Formula; Symmetry; Case; Theory; Remark; Calculated band gap [eV]; experimental value
SrGe4O9; C2; in the unit cell of CaGe4O9; HSE06; -; 5.35; -
L12 Ni3Co; Pm-3m; -; PBEsol; -; 0.00; -
PbCdTe2; P3m1; -; r2SCAN+rVV10; -; 0.68; -
LiFeF4; Cmmm; ε_[100] = +1.6%, uniaxial; r2SCANh; -; 3.77; -
ScYAlN3; P-3m1; -; HSE06; -; 1.25; -
Hf3NbGa2N2; P3m1; -; HSE06; -; 0.00; -
Ta2VMo; Fm-3m; -; TPSS; -; 0.00; -
In3Al4P4Sb3; R3m; -; HSE12; doubtful; 0.35; -
Ta5Rh; P4/mmm; -2% biaxial strain in the (001) plane; PBEsol; -; 0.00; -
Cs2Al2As2S; C2/m; -; PBEsol0; -; 2.96; -
Na3Eu2BiS6; C2/m; -; HSE06; doubtful; 0.94; -
Al2B3P4As; R3m; -; r2SCANh; -; 1.24; -
CsMgBr3; P6_3/mmc; -; HSE06; -; 5.33; -
Mg3Se2Te; Imm2; -; DD-r2SCANH; -; 3.78; -
CaAg2GeS4; I222; -; HSE06; -; 1.31; -
TaAu; Cmme; under an applied pressure of 5 GPa; HSE06; -; 0.00; -
Ba3SrNb2O9; P-3m1; ε_[11-20] = +1%, uniaxial; HSE06; -; 4.41; -
VGe; P213; -; HISS; -; 0.00; -
Na2InPb; F-43m; -; PBEsol; -; 0.00; -
fluorite-type SrCl2; Fm-3m; -0.8% uniaxial strain along [110]; HSE06+D3; -; 6.65; unstrained SrCl2 (Fm-3m): band gap = 7.5 eV
Nb3W2Mo2; R-3m; -; PBEsol; -; 0.00; -
K2NaAgF6; Fm-3m; in the unit cell of K2NaCuF6; HSE06; doubtful: a missing or small moment may come from starting with too little spin, or none; 0.00; -
HfVI6; C2/m; biaxially strained by +1.5% in the (0001) plane, cell otherwise fixed; GW (G₀W₀@r2SCAN); -; 2.07; -
P2O3; R3m; -; HSE06+D3; -; 5.44; -
alpha-BaZrP2O8; -; -; rMS-RPBEl; -; 4.61; -
ZrTiSe2Te2; P3m1; ε_[11-20] = +1%, uniaxial; LDA; -; 0.00; -
TiNb2; Cmcm; -; HSE06; -; 0.00; -
In2N; P6_3mc; -; HSE06; -; 0.00; -
SnSi11; P-4m2; -; TPSS; -; 0.34; -
PtGaGe; F-43m; -; MS-PBEl; -; 0.00; -
ordered Sn0.375Si0.125Ge0.5; Amm2; (100) in-plane biaxial strain of +0.5%; r²SCAN; -; 0.00; -
Al2N; R-3m; -; HSE06+D3(BJ); -; 0.00; -